Calculated properties

DFT (PBEsol) gives Ag2CuSnS4 (I-4) an E$_{f}$ of -0.25 eV per atom.

hybrid DFT (HSE06) predicts that Ti$_{3}$Cu$_{2}$O (P4$_{1}$32) (remark: doubtful: it includes the strain energy of another functional's geometry) has an E$_{f}$ of -0.90 eV per atom.

PET-OMat-S (machine-learned potential) predicts that Y$_{4}$RhNi (C2/c) has an E$_{f}$ of -0.44 eV per atom.

DFT (PBEsol) gives strontium zinc niobate (Sr$_{3}$ZnNb$_{2}$O$_{9}$) (P-3m1) an E$_{f}$ of -2.82 eV per atom.

DFT (r2SCAN) predicts that Cs2CaI2Cl2 (I4/mmm) has an E$_{f}$ of -2.16 eV per atom.

DFT (PBEsol) predicts that double perovskite Ca$_{2}$AlNbO$_{6}$ has an E$_{f}$ of -3.10 eV per atom.

SevenNet-0 (machine-learned potential) predicts that orthorhombic ruthenium diboride has an E$_{f}$ of -0.31 eV per atom.

DFT-LDA predicts that YScAsTe (R3m) (remark: doubtful: it includes the strain energy of another functional's geometry) has an E$_{f}$ of -1.45 eV per atom.

SevenNet-l3i5 (machine-learned potential) gives Ta$_{2}$RuCoNi$_{4}$ (Cmmm) an E$_{f}$ of -0.32 eV per atom.

DFT (PBEsol) gives CaMgV$_{4}$O$_{10}$ (Amm2) an E$_{f}$ of -2.53 eV per atom.

hybrid DFT (HSE06) predicts that ZrUS$_{2}$Se$_{2}$ (Pmn2$_{1}$) (remark: doubtful: it includes the strain energy of another functional's geometry) has an E$_{f}$ of -1.68 eV per atom.

hybrid DFT (HSE06) predicts that LaYSi$_{2}$ (Amm2) has an E$_{f}$ of -0.84 eV per atom.

DFT (r2SCAN) predicts that GeSi$_{3}$C (R-3m) has an E$_{f}$ of 0.39 eV per atom.

r²SCAN+SOC gives MoReSe$_{4}$ (Pmmn) (remark: doubtful: it includes the strain energy of another functional's geometry) an E$_{f}$ of -0.44 eV per atom.

PET-OMat-S (machine-learned potential) predicts that La$_{2}$NiGa$_{6}$ (Fm-3m) has an E$_{f}$ of -0.58 eV per atom.

DFT (PBEsol) gives Zr2ZnAl (Amm2) an E$_{f}$ of -0.35 eV per atom.

hybrid DFT (HSE06) predicts that ordered FrBr$_{0.4}$I$_{0.6}$ (C2/m) has an E$_{f}$ of -1.76 eV per atom.

DFT (PBEsol) predicts that Ba$_{3}$Mg$_{4}$La (P4/mmm) has an E$_{f}$ of -0.06 eV per atom.

PET-OMat-S (machine-learned potential) gives MgZn$_{3}$La$_{4}$Sn$_{4}$ (C2/m) an E$_{f}$ of -0.56 eV per atom.

MACE-MPA-0 (machine-learned potential) predicts that NaPbIrH$_{6}$ (F-43m) has an E$_{f}$ of -0.22 eV per atom.

PET-OMat-S (machine-learned potential) gives a free-standing 2D crystal of ordered Sn$_{0.6}$Ge$_{0.4}$Se$_{2}$ (C2/m) (number of layers: 1) (remark: doubtful: it includes the strain energy of another functional's geometry) an E$_{f}$ of -0.24 eV per atom.

WC predicts that Ag$_{2}$Al$_{2}$S$_{2}$TeSe (P1) (remark: doubtful: it includes the strain energy of another functional's geometry) has an E$_{f}$ of -0.58 eV per atom.

DFT (PBEsol) gives NbVMo2F12 (I4/mmm) (remark: not the ground state) an E$_{f}$ of -2.44 eV per atom.

hybrid DFT (HSE06) predicts that MgScRhPt (P-42m) has an E$_{f}$ of -1.12 eV per atom.